First-principles data

CoCeGe in No. 129
functional: PBEsol
shear modulus G: 24 GPa
modulus of elasticity: 66 GPa

MoIn15Se16S8 in No. 8
functional: r²SCAN+rVV10
shear modulus G: 7 GPa
modulus of elasticity: 19 GPa